compound	space group	theory	remark	magnetic moment [μB/atom]
Th3P4-type Nd3Se4	-	r2SCAN+rVV10	4f moments left out	0.0
Ca2BiMnO6	Cmc21	r²SCAN	-	0.2
Sr3Ga3SbSi2O14	P321	r²SCAN	-	0.0
CdZnGeS4	I-4	r²SCAN	-	0.0